Calculated properties

PBEsol predicts that a thin film exposing the (100) face of IrSn₄ (thickness ≈ 13 Å, Ge substituted for the outermost Sn) has a work function Φ of 4.52 eV.